Calculated properties

gas-phase protolysis Co(Me-amd)2 + HCOOH → Co(Me-amd)(HCOO) + HMe-amd, HMe-amd: N,N'-dimethylacetamidine, Me-amd: N,N'-dimethylacetamidinate
functional: ωB97X-D3(BJ)
Co-O distance (new bond in the first product): 2.08 Å
Co-O Mayer bond order (new bond in the first product): 0.91
Hirshfeld charge on the Co in the first product: 0.43 e
H-N distance (new bond in the second product): 1.00 Å
H-N Mayer bond order (new bond in the second product): 0.97

gas-phase ligand exchange Co(acac)2 + SiH(CH3)3 → CoH(acac) + Si(CH3)3(OC(CH3)(CHC(CH3)(O))), acac: acetylacetonate
functional: ωB97X-D3(BJ)
Co-O distance (reacting bond in the first reactant): 1.95 Å
Co-O Mayer bond order (reacting bond in the first reactant): 0.97
Hirshfeld charge on the Co in the first reactant: 0.43 e
Si-H distance (reacting bond in the second reactant): 1.49 Å
Si-H Mayer bond order (reacting bond in the second reactant): 0.94
Hirshfeld charge on the Si in the second reactant: 0.36 e